Computed values

Formula, Case, Functional, Remark, C_Q(¹⁷O) [MHz]
amorphous Ga-Zn-O with Ga:Zn = 5:1, "O atom (bonded to 3 Ga at 1.84 to 2.01 Å) (the lower in coupling of 2 such), sample 8, generated by quenching, no defect introduced", LAK on r2SCAN geometries, such values missed their lab check; a learned potential made the glass, 3.42
amorphous oxide with a metal composition of In:Ga:Zn = 2:3:1, "O atom (bonded to 2 In and 2 Ga; 3.38 Å from the defect) at an O vacancy holding one H (charge -1; as H on metal; the missing O was bonded to 1 In, 1 Ga and 2 Zn; nearest metals Zn at 1.8 Å, Zn at 1.9 Å, Ga at 2.1 Å, In at 2.4 Å and In at 3.4 Å)", LAK on r2SCAN geometries, "such values missed their lab check; a learned potential made the glass; metals trap two of the electrons, and in HSE06 such forms are almost never as stable as charge +1; the sign means little, as η is near 1", 2.12
amorphous In-Zn-O with In:Zn = 2:1, "O atom (bonded to 3 In and 1 Zn; 3.31 Å from the defect) at an O vacancy holding one H (charge -1; as H on metal; the missing O was bonded to 4 In; nearest metals In at 1.7 Å, In at 2.4 Å, In at 2.5 Å, In at 2.5 Å and Zn at 2.8 Å)", LAK on r2SCAN geometries, "such values missed their lab check; a learned potential made the glass; it may ionize in a larger cell; metals trap two of the electrons, and in HSE06 such forms are almost never as stable as charge +1; includes a lasting rearrangement of the glass; the sign means little, as η is near 1", 1.67
amorphous In-Ga oxide (In:Ga = 1:2), "O atom (bonded to 3 Ga at 1.81 to 1.97 Å) (the higher in coupling of 2 such), defect-free, quenched sample 4", LAK on r2SCAN geometries, such values missed their lab check; a learned potential made the glass, 5.01
amorphous In-Ga-O with In:Ga = 1:5, "O atom (bonded to 1 In and 2 Ga; 3.88 Å from the defect) at an O vacancy (charge +2; the missing O was bonded to 3 Ga; nearest metals Ga at 1.8 Å, Ga at 2.0 Å, Ga at 2.3 Å, Ga at 2.5 Å and Ga at 3.2 Å)", HSE06 on r2SCAN geometries, such values missed their lab check; a learned potential made the glass; includes a lasting rearrangement of the glass, 4.56
amorphous oxide with a metal composition of In:Ga:Zn = 2:1:3, "O atom (bonded to 3 In; 3.31 Å from the defect) at an O vacancy (charge +2; the missing O was bonded to 2 In and 2 Zn; nearest metals In at 2.4 Å, In at 2.4 Å, Zn at 2.6 Å, Zn at 3.4 Å and Zn at 3.5 Å)", HSE06 on r2SCAN geometries, such values missed their lab check; a learned potential made the glass, 6.40
amorphous In-Zn-O with In:Zn = 1:3, "O atom (bonded to 1 In and 4 Zn at 1.99 to 2.31 Å), sample 7, generated by quenching, no defect introduced", LAK on r2SCAN geometries, such values missed their lab check; a learned potential made the glass, 1.91
amorphous Ga-Zn oxide (Ga:Zn = 2:1), "O atom (bonded to 2 Ga and 1 Zn; 2.80 Å from the defect) at an O vacancy holding one H (charge -1; as H on metal; the missing O was bonded to 3 Ga; nearest metals Ga at 1.5 Å, Ga at 2.0 Å, Zn at 2.7 Å, Ga at 2.8 Å and Zn at 3.4 Å)", LAK on r2SCAN geometries, such values missed their lab check; a learned potential made the glass; metals trap two of the electrons, 5.06
amorphous In-Ga-O with In:Ga = 2:1, "O atom (bonded to 3 In and 1 Ga at 1.97 to 2.23 Å), sample 8, generated by quenching, no defect introduced", r2SCAN with semicore states, such values missed their lab check; a learned potential made the glass, 1.61